DFT results

Within r2SCAN+rVV10 shifted to the HSE06 gap, Cs2AuHCl6 (space group I4/mmm) is found to have an ordinary refractive index at 589 nm of 2.12 and an index of refraction along c at a wavelength of 589 nm of 1.81.
Within r2SCAN shifted to the HSE06 gap+SOC, CaBi₆O₄(PO₄)₄ (space group #2) is found to have a real part of the refractive index at 589 nm with the electric field 28° off the b axis of 2.08, a principal refractive index at 589 nm (62° from a) of 2.13 and a principal refractive index at 589 nm (axis inclined 25° to c) of 2.14.
K₄Ni(N₃)₆·2H₂O (space group #2) was studied in r2SCAN shifted to the HSE06 gap, where its principal refractive index at 589 nm (axis inclined 7° to c) equals 1.59, its principal refractive index at 589 nm (7° from a) equals 1.62 and its index of refraction at 589 nm for polarization perpendicular to the ac-plane equals 2.12.
Ag₂HfF₆ (space group #15) was studied in r2SCAN shifted to the HSE06 gap, where its principal refractive index at 589 nm (axis inclined 31° to c) equals 1.67, its n_b(589 nm) equals 1.68 and its principal refractive index at 589 nm (36° from a) equals 1.70.
Bi₂Se₃ (space group #12) was studied in r2SCAN+rVV10 shifted to the HSE06 gap, where its principal refractive index at 589 nm (18° from a) equals 4.61, its principal refractive index at 589 nm (axis inclined 12° to c) equals 4.91 and its n_b(589 nm) equals 5.45.
Within r2SCAN+rVV10 shifted to the HSE06 gap, C₄H₄N₄O₂ (space group #56) is found to have a real part of the refractive index for E ∥ a at 589 nm of 1.68, a n_b(589 nm) of 1.76 and an index of refraction along c at a wavelength of 589 nm of 2.42.
Within r2SCAN shifted to the HSE06 gap+SOC, PaOSI (space group #160) is found to have an ordinary refractive index at 589 nm of 3.30 and an index of refraction along c at a wavelength of 589 nm of 3.09.
Within r2SCAN shifted to the HSE06 gap+SOC, monazite-type BiPO₄ is found to have a refractive index approximately perpendicular to (001) at a wavelength of 589 nm of 2.08, a n_b(589 nm) of 2.09 and a principal refractive index at 589 nm (5° from a) of 2.13.
Within r2SCAN+rVV10 shifted to the HSE06 gap, BaAcSbTe (space group #160) is found to have an ordinary refractive index at 589 nm of 3.18 and an index of refraction along c at a wavelength of 589 nm of 3.20.
Within r2SCAN+U shifted to the HSE06 gap, ZnMnSnO₄ (space group #74) is found to have a real part of the refractive index for E ∥ a at 589 nm of 2.00, a n_b(589 nm) of 2.04 and an index of refraction along c at a wavelength of 589 nm of 2.05.
Within r2SCAN+U+rVV10 shifted to the HSE06 gap, CaMn₃Br₈ (space group #166) is found to have an ordinary refractive index at 589 nm of 1.96 and an index of refraction along c at a wavelength of 589 nm of 1.92.
C13H10N2O4 (space group P-1) was studied in r2SCAN+rVV10 shifted to the HSE06 gap, where its principal refractive index at 589 nm (axis inclined 40° to c) equals 1.80, its principal refractive index at 589 nm (47° from a) equals 1.88 and its real part of the refractive index at 589 nm with the electric field 49° off the b axis equals 2.15.